the product complex for the gas-phase ligand-exchange reaction ZrCl₄ + Al(CH₃)₃ → Zr(CH₃)Cl₃ + Al(CH₃)₂Cl (singlet) was studied in ωB97X-D3(BJ), where its S − S(separated reactants) at 298 K and 1 bar equals -147.3 J/(mol K), its d(Cl–Al) of the additional bond between the reactants equals 2.30 angstrom, its Cl-Al Mayer bond order (extra bond between the reactants) equals 0.58 and its sum of Hirshfeld charges on the atoms of the first reactant equals 0.02 e.
Within ωB97X-D3(BJ), the reactant-side complex along the gas-phase abstraction path from Al(C₂H₅)₃ + CH₃ to Al(C₂H₄)(C₂H₅)₂ + CH₄ (doublet) is found to have a S − S(separated reactants) at 298 K and 1 bar of -121.4 J/(mol K), a d(Al–C) of the additional bond between the reactants of 1.97 angstrom, an Al-C Mayer bond order (extra bond between the reactants) of 1.09, a sum of Hirshfeld charges on the atoms of the first reactant of 0.22 e and a net spin population (α − β) on the first reactant moiety of 0.98.
Within ωB97X-D3(BJ), the reactant complex of the gas-phase abstraction NbCl5 + CH3 → NbCl4 + CH3Cl (doublet) is found to have a S − S(separated reactants) at 298 K and 1 bar of -111.6 J/(mol K), a d(Nb–C) of the additional bond between the reactants of 2.85 angstrom, a Nb-C Mayer bond order (extra bond between the reactants) of 0.36, a sum of Hirshfeld charges on the atoms of the first reactant of -0.10 e and a net spin population (α − β) on the first reactant moiety of 0.21.
the reactant complex of the gas-phase oxidative addition RhCl(CO) + H2O → RhH(OH)Cl(CO) (triplet) was studied in ωB97X-D3(BJ), where its S − S(separated reactants) at 298 K and 1 bar equals -111.4 J/(mol K), its sum of Hirshfeld charges on the atoms of the first reactant equals -0.09 e and its net spin population (α − β) on the first reactant moiety equals 1.93.
the product complex for the gas-phase ligand-exchange reaction Pt(CH₂CHCH₂)₂ + SiH₂Cl₂ → Pt(CH₂CHCH₂)Cl + SiH₂ClCH₂CHCH₂ (singlet) was studied in ωB97X-D3(BJ), where its S − S(separated reactants) at 298 K and 1 bar equals -164.1 J/(mol K) and its sum of Hirshfeld charges on the atoms of the first reactant equals 0.32 e.
Within ωB97X-D3(BJ), the pre-reactive complex for gas-phase ligand exchange between SiH₂Cl₂ and AlH₃ to form SiH₃Cl and AlH₂Cl (singlet) is found to have a S − S(separated reactants) at 298 K and 1 bar of -130.2 J/(mol K) and a sum of Hirshfeld charges on the atoms of the first reactant of 0.17 e.
the product complex of the gas-phase protolysis IrCp(CO)2 + N2H4 → Ir(NH2NH)(CO)2 + CpH (singlet) was studied in ωB97X-D3(BJ), where its S − S(separated reactants) at 298 K and 1 bar equals -165.3 J/(mol K) and its sum of Hirshfeld charges on the atoms of the first reactant equals 0.09 e.
the product complex for the gas-phase ligand-exchange reaction SiBr₄ + AlH(CH₃)₂ → SiHBr₃ + Al(CH₃)₂Br (singlet) was studied in ωB97X-D3(BJ), where its S − S(separated reactants) at 298 K and 1 bar equals -149.8 J/(mol K), its d(Br–Al) of the additional bond between the reactants equals 2.72 angstrom, its Br-Al Mayer bond order (extra bond between the reactants) equals 0.29 and its sum of Hirshfeld charges on the atoms of the first reactant equals 0.00 e.